DFT results

DD-r²SCANH gives tetragonal BeTe2Zn in No. 115 a computed energy band gap of 2.70 eV.